Calculated properties

compound  symmetry  system  functional  remark  result
K₂La₂SiC₃O₁₂  Pm, no. 6  +2.25% biaxial strain in (001), no Poisson relaxation  PBEsol  -  energy relative to the unstrained cell 3.398 meV/atom; mean in-plane stress, positive in tension 2.010 GPa
Tl₈C₄Te₂SeS  R3m, no. 160  +1% (112̄0) biaxial strain  r²SCAN  -  energy relative to the unstrained cell 1.017 meV/atom; mean in-plane stress, positive in tension 0.729 GPa
SnGeSi₆  Pm, no. 6  under uniaxial strain of +0.75% in the [010] direction  GFN1-xTB (tight binding)  -  energy relative to the unstrained cell 0.419 meV/atom; uniaxial stress, positive in tension 0.746 GPa
zircon (ZrSiO₄)  -  under uniaxial strain of -4.5% in the [110] direction  rigid-ion Morse (force field)  -  energy relative to the unstrained cell 14.22 meV/atom; uniaxial stress, positive in tension -8.998 GPa
GST-124  R3̄m, no. 166  +1.2% (0001) biaxial strain  PET-OMat-S (machine-learned potential)  -  energy relative to the unstrained cell 0.899 meV/atom; mean in-plane stress, positive in tension 0.451 GPa
thallium bismuth diselenide  R3̄m, no. 166  -1.2% (0001) biaxial strain  PBEsol  -  energy relative to the unstrained cell 1.762 meV/atom; mean in-plane stress, positive in tension -0.810 GPa
In₈P₃As₅  Pm, no. 6  -1% (001) biaxial strain  PBEsol  -  energy relative to the unstrained cell 2.110 meV/atom; mean in-plane stress, positive in tension -1.253 GPa
Mg₃ZnO₄  Pmm2, no. 25  +1.5% biaxial strain in (010), no Poisson relaxation  PET-OMat-S (machine-learned potential)  -  energy relative to the unstrained cell 4.501 meV/atom; mean in-plane stress, positive in tension 4.010 GPa
MoSTe  R3m  +2% uniaxial strain along [1-100]  optB88-vdW  -  energy relative to the unstrained cell 3.931 meV/atom; uniaxial stress, positive in tension 2.723 GPa
Ru₃PtRh₂  P3m1, no. 156  -2% (0001) biaxial strain  PBE  doubtful: it includes the strain energy of another functional's geometry  energy relative to the unstrained cell 67.59 meV/atom
La₂ScAlO₆  R3̄, no. 148  +2% (0001) biaxial strain  PET-OMat-S (machine-learned potential)  -  energy relative to the unstrained cell 10.54 meV/atom; mean in-plane stress, positive in tension 6.689 GPa
SnGeSiN4  Pm  +0.5% uniaxial strain along [100]  PET-OMat-S+D3(BJ) (machine-learned potential)  -  energy relative to the unstrained cell 0.313 meV/atom; uniaxial stress, positive in tension 0.141 GPa
WTi₂VO₈  Pmmm, no. 47  under uniaxial strain of -1% in the [100] direction  SevenNet-0 (machine-learned potential)  doubtful: it relaxed to a cell whose proportions differ from the given one's by over 8%  energy relative to the unstrained cell 0.705 meV/atom; uniaxial stress, positive in tension -2.014 GPa
BaCuGaP₂  I4̄m2, no. 119  [100] axis strained by +1%, remaining dimensions unchanged  PBEsol  -  energy relative to the unstrained cell 0.628 meV/atom
LuSc₃Ga₂Al₂O₁₂  R3, no. 146  under uniaxial strain of -1.2% in the [0001] direction  PBE  -  energy relative to the unstrained cell 0.925 meV/atom; uniaxial stress, positive in tension -2.307 GPa
WSnO4  P4/mmm  +2.4% biaxial strain in the (110) plane  PET-OMAD-S (machine-learned potential)  -  energy relative to the unstrained cell 18.13 meV/atom; mean in-plane stress, positive in tension 10.86 GPa